Simulation summary

According to DFT-PBEsol, Al on the Ni site in Ta5Ni4P4 [P-1, No. 2] (on 1 of 8 sublattice sites) has an energy of substitution of 1.0 eV.
According to DFT-r2SCAN, Sc on the Ti site in Ti3Ir2In3 [P-62m, No. 189] (on 1 of 9 sublattice sites) has an energy of substitution of -0.4 eV.
At the DFT-PBEsol level, Rh on the Ir site in VMnIr2 [P4/mmm, No. 123] (on 1 of 16 sublattice sites) (remark: doubtful) shows an energy of substitution of 0.2 eV.
At the BLYP level, Ag on the Hg site in CdHgZnS3 [P21, No. 4] (on 1 of 6 sublattice sites) (remark: doubtful: it includes the strain energy of another functional's geometry) shows an energy of substitution of 1.2 eV.
At the DFT-r2SCAN level, Pb on the In site (4-fold site) in In2Ga2N3As [R3m, No. 160] (on 1 of 8 sublattice sites) shows an energy of substitution of 2.2 eV.
At the PET-OMat-S (machine-learned potential) level, Pd on the Cu site (6-fold site) in CuFeSb [R-3m, No. 166] (on 1 of 8 sublattice sites) shows an energy of substitution of -0.1 eV.
According to DFT-HSE06, Pt on the Au site (next to 12 Pd) in Pd8Au3 [C2/m, No. 12] (on 1 of 9 sublattice sites) (remark: doubtful: the cells may differ in a second way, such as a distortion that only some of them made, so their differences needn't come from the stated change) has an energy of substitution of 0.3 eV.
At the GAM level, Pt on the Si site in Cr3Si [Pm-3n, No. 223] (on 1 of 8 sublattice sites) (remark: doubtful: it includes the strain energy of another functional's geometry) shows an energy of substitution of 3.4 eV.
According to DFT-HSE06, Sr on the Ba site in BaMgLaRuO6 [I-4, No. 82] (on 1 of 4 sublattice sites) (remark: not the ground state; doubtful: it includes the strain energy of another functional's geometry) has an energy of substitution of -0.3 eV.
According to r²SCAN+D3(BJ), Na on the Ta site in Ta2O5 [Cmmm, No. 65] (on 1 of 8 sublattice sites) has an energy of substitution of 12.5 eV.
According to DFT-PBEsol, Ti on the vanadium site in CaVB4 [P6/mmm, No. 191] (on 1 of 4 sublattice sites) has an energy of substitution of -0.8 eV.
According to r²SCAN+rVV10, Li substituting for Ag in PtAgCu2 [P4/mmm] (1 in 8) has an energy of substitution of -0.3 eV.
At the DFT-r2SCAN level, Nb on the W site (site 2 of 3) in V6W5Mo [C2/m, No. 12] (on 1 of 10 sublattice sites) shows an energy of substitution of 0.4 eV.
According to DFT-PBEsol, Li on the Au site in YbAu4 [C2/m, No. 12] (on 1 of 24 sublattice sites) has an energy of substitution of -0.5 eV.
According to DFT-PBEsol, B on the C site (site 3 of 3) in Si6C5Ge [C222, No. 21] (on 1 of 20 sublattice sites) has an energy of substitution of 0.6 eV.
At the DFT-PBEsol level, Zn substituting for Au in LaAuO3 [P21/m] (1 in 6) shows an energy of substitution of -0.9 eV.